[HSE] NbN (No. 109), (110) slab, 7.1 Å slab: calculated band gap = 0.54 eV [expt.: bulk NbN (phase not stated): band gap = 0 eV (a metal, no gap)]